Simulation summary

At the HSE06 level, Al incorporated on the Ga sublattice complexed with a Ga vacancy in wurtzite gallium nitride (P6$_3$mc) (charge -2, spin 1/2, about C1 symmetry, nucleus: Ga with 4 N at 1.92 to 1.96 Å, 1.92 Å from the atom with the most spin) (remark: the isotropic part lacks core polarization) shows an isotropic hyperfine parameter a(⁶⁹Ga) of -103 MHz and a Ga-69 dipolar hyperfine constant A$_{dip}$ (A∥ = A$_{iso}$ + 2A_dip) of 1.13 MHz.
At the DD-PBE0 on HSE06 geometries level, Tc on Ga's site in InGaZnO4 (P2/m) (Ga and Zn ordered in rows, charge +2, spin 1, about Cs symmetry, nucleus: Ga with 4 O at 1.85 to 1.90 Å, 3.26 Å from the atom with the most spin) (remark: the isotropic part lacks core polarization) shows an isotropic hyperfine parameter a(⁶⁹Ga) of 22.7 MHz and a Ga-69 dipolar hyperfine constant A$_{dip}$ (A∥ = A$_{iso}$ + 2A_dip) of 1.49 MHz.
According to r2SCAN on HSE06 geometries, Zn incorporated on the Ga sublattice in monoclinic gallium oxide (charge 0, spin 1/2, on the Ga site with 4 O at a mean 1.84 Å, about Cs symmetry, nucleus: Ga with 6 O at 1.88 to 2.10 Å, 4.35 Å from the atom with the most spin, mean of 2 alike) (remark: the isotropic part lacks core polarization; in a test radical the isotropic part was over 25% off the all-electron value) has an isotropic hyperfine parameter a(⁶⁹Ga) of -6.51 MHz and a Ga-69 dipolar hyperfine constant A$_{dip}$ (A∥ = A$_{iso}$ + 2A_dip) of 0.59 MHz.
According to DD-PBE0 on HSE06 geometries, a vacancy of As in zinc-blende GaAs (F-43m) (charge 0, spin 1/2, about Cs symmetry, nucleus: Ga with 4 As at 2.45 to 2.46 Å, 4.14 Å from the atom with the most spin, mean of 2 alike) (remark: this charge is never the stable one; the isotropic part lacks core polarization) has an isotropic hyperfine parameter a(⁶⁹Ga) of 146 MHz and a Ga-69 dipolar hyperfine constant A$_{dip}$ (A∥ = A$_{iso}$ + 2A_dip) of 5.85 MHz.
According to PBEsol on HSE06 geometries, a gallium–phosphorus divacancy in 3C-gallium phosphide (charge -1, spin 1/2, about Cs symmetry, nucleus: Ga with 3 P at 2.33 to 2.34 Å, with the most spin, mean of 2 alike) (remark: this charge is never the stable one; the isotropic part lacks core polarization) has an isotropic hyperfine parameter a(⁶⁹Ga) of 202 MHz and a Ga-69 dipolar hyperfine constant A$_{dip}$ (A∥ = A$_{iso}$ + 2A_dip) of 41.4 MHz.
At the HSE06 level, a substitutional Ga dopant complexed with Fe at an interstitial site in diamond cubic silicon (Fd-3m) (charge +1, spin 2, about Cs symmetry, nucleus: Ga with 4 Si at 2.34 to 2.49 Å and 1 Fe at 2.43 Å, part of the defect, 2.43 Å from the atom with the most spin) (remark: the isotropic part lacks core polarization) shows an isotropic hyperfine parameter a(⁶⁹Ga) of -14.9 MHz and a Ga-69 dipolar hyperfine constant A$_{dip}$ (A∥ = A$_{iso}$ + 2A_dip) of -5.21 MHz.